First-principles data

Crystal  Space group  System  measured  Functional  Remark  Ionization energy [eV]
SnPb4S4Se(100) surface  I4mm  4.3 Å thick layer  -  HSEsol  -  5.29
BaLi4P2(110) surface  I41/amd  6.6 Å thick layer  -  DFT-PBEsol  -  3.26
rock-salt ScN(001) surface  -  15.8 Å thick layer  -  HSE03  -  4.01
tetragonal WO3(100) surface  P4/ncc  10.5 Å thick layer  -  DFT-HSE06  -  9.73
Cd2BaP2(11-20) surface  P-3m1  6.7 Å thick layer  -  DFT-r2SCAN  -  3.95
AlN  F-43m  (110) surface, 10.9 Å film  AlN (P63mc): ionisation energy 9.5 eV (air-exposed epitaxial film, unchanged after sputter and anneal, synchrotron ARUPS)  DFT-PBE  -  5.56
β-HgS  F-43m  (110) surface, 16.6 Å film  HgS (phase not stated): ionisation energy 5.9 eV (photoelectric threshold)  LAK  -  5.84
Ga2Al2GeO8  C2/m  (001) surface, 7.6 Å film  -  DFT-PBE  -  6.64
LuScSbBi(11-20) surface  R3m  4.3 Å thick layer  -  WC  -  4.21
SiO2(010) surface  Pna21  14.3 Å thick layer  SiO2 (amorphous): ionisation energy 9.4 eV  DFT-PBEsol  -  8.10
Al2NP(11-20) surface  P3m1  3.5 Å thick layer  -  DFT-PBEsol  -  5.78
MoWSe3Te  Pmn21  isolated sheet, 2-layer  -  rev-vdW-DF2  doubtful  5.50
ZnMg2O3(001) surface  C2/m  5.7 Å thick layer  -  vdW-DF-C09  -  5.70
ZrHfSrBaO6(100) surface  I-4  11.7 Å thick layer  -  DFT-PBE  -  5.75
InN(11-20) surface  -  9.0 Å thick layer  -  DFT-PBEsol  -  5.42
LiH  Fm-3m  (110) surface, 11.4 Å film  -  DFT (LDA)  -  4.46